When Cu2SnS4 [R-3m, No. 166] (element: Sn) is calculated with r2SCAN, calibrated, the isomer shift of ¹¹⁹Sn is 2.09 mm/s.